Simulation summary

AlSb in F-43m, interstitial C / r2SCAN+rVV10 / Q_Bader(C), q = +1 -1.86 e / Q_Bader(C), q = 0 -1.89 e / Q_Bader(C), q = -1 -2.48 e / Q_Bader(C), q = -2 -2.51 e
C on N's site in a stack of monoclinic ZrO₂(010) between TiN(001) electrodes with 5.5 more O per nm², at interface 1, in the electrode monolayer next to the oxide, with 5 Ti–defect bonds, 9.2×10¹³ cm⁻² / LAK (remark: one site in one model) / Bader partial charge of C -1.81 e
m-ZrO₂, interstitial C / r²SCAN / Q_Bader(C), q = +4 2.27 e / Q_Bader(C), q = +2 1.18 e / Q_Bader(C), q = +1 0.60 e / Q_Bader(C), q = 0 0.07 e
FeSi-type RuSi in P213, C on Si's site / r²SCAN / Q_Bader(C), q = 0 -0.66 e
α-AlF3 in R-3c, C on F's site / r²SCAN / Q_Bader(C), q = -3 -3.01 e